Calculated properties

GGA-PBEsol run on InAlSc2Y4N8 [Pm] (remark: doubtful: it includes the strain energy of another functional's geometry) finished: formation energy from the elements = -1.56 eV atom⁻¹
PBE+D3 run on In2Ga2SbAsBi2 [R3m] (remark: doubtful: it includes the strain energy of another functional's geometry) finished: formation energy from the elements = -0.01 eV atom⁻¹
DFT-LDA run on ZrTiS4 [P-3m1], neutral S interstitial, 24-atom cell (remark: doubtful) finished: total spin moment m_s of the cell = 0.218 μB, maximum atom-resolved spin moment = 0.024 μB
r²SCAN run on In2BrI [Amm2] (remark: doubtful: it includes the strain energy of another functional's geometry) finished: formation energy from the elements = -0.73 eV atom⁻¹